Computed values

According to DFT-HSE06, an ilmenite-type zinc metasilicate(11-23) slab (space group R-3, no. 148) (terminated by Zn over 2 O, from the bulk band edges) has an IP of 7.74 eV.
At the DFT-HSE06 level, a monoclinic palladium diphosphide(110) slab (space group C2/c, no. 15) (terminated by half a layer of Pd over P, from the bulk band edges) shows an IP of 5.19 eV.